First-principles data

crystal & space group & case & theory & remark & result \\
\hline
reaction Rh(acac)(cod)* → Rh(cod)* + acac* on Rh(211) & - & acac: acetylacetonate, cod: 1,5-cyclooctadiene & rev-vdW-DF2 & the barrier may be too low, as DFT didn't follow the whole path & breaking Rh-O bond distance at the TS 3.16 Å; modulus of the imaginary harmonic frequency of the transition structure on a rigid slab 28 cm-1; net Bader charge of the adsorbate at the transition state -0.60 e; zero-point energy correction to the forward activation energy 0.00 eV \\
β-Si3N4(0001) with surface densities of 6.0 nm⁻² for NH2 and 6.0 nm⁻² for NH & - & band of the wag of NH2 bonded to Mo (one mode per cell) at the reacting site after the step N-MoCl4* + NH3 → N-MoCl3(NH2)* + HCl (earlier: MoCl5 binds at N-H and loses Cl as HCl; one surface proton had also moved), simulation cell of 1.5 nm² & r2SCAN+rVV10 & not checked against measurements; the product may have lower forms; less sure, as it couples to atoms that were held & IR intensity per cell from the dynamic dipole normal to the surface 27 km/mol \\
alpha-Al2O3 & - & Au_Al, net magnetization 1 μB (q = +1), 2 μB (q = 0) & r2SCAN & - & ΔQ (+1/0) 1.82 amu^½ Å; maximum atomic displacement between charge states +1 and 0 0.12 Å \\
OsSi & Pm-3m & free-standing 0.83 nm thick (110) film, 4 atomic layers & PBEsol on rescaled r2SCAN geometries & - & N(E_F) 0.408 states/(eV atom) \\
SiH(CH3)3 adsorbed on Mo(110) already carrying 2.9 (CH3)3CN adsorbates per square nanometre & - & A = 1.75 nm² & rev-vdW-DF2 & - & Bader net charge Q_ads -0.02 e; ΔΦ (after minus before adsorption) 0.02 eV; harmonic ν_max of the adsorbate 3016 cm-1 \\
B2Hf & P6/mmm & vacancy-assisted Ta migration, on the Hf sublattice, in a pair with one Hf vacancy & RPBE on r2SCAN geometries & the same calculation in r2SCAN missed its lab check; may not be converged with the cell's size & activation energy of diffusion at a fixed vacancy concentration 6.69 eV \\
Pt & Fm-3m & kink in the A-type step on the (111) surface, no reconstruction, (9 7 13) vicinal surface with 9.3 Å wide terraces and a kink-kink distance of 6.9 Å, average for 10-fold coordinated Pt atoms (neighbors within 3.32 Å) & PBEsol & - & displacement u_⊥ from the bulk lattice site (normal to the vicinal plane, positive outwards) 0.18 Å; average bond length change relative to bulk 0.7 %; occupied d-band center relative to the Fermi level -2.85 eV \\
(101) surface of α-cristobalite SiO2 with 4.9 Q³ silanols/nm² & - & band of the bend of OH bonded to Hf and Si (one mode per cell) at the reacting site after the step O-H* + Hf(NEt2)4 → O-Hf(NEt2)3* + HNEt2, simulation cell of 1.6 nm² & r2SCAN+rVV10 & such values missed their lab check in r2SCAN+rVV10; the product may have lower forms & harmonic vibrational frequency 908 cm-1 \\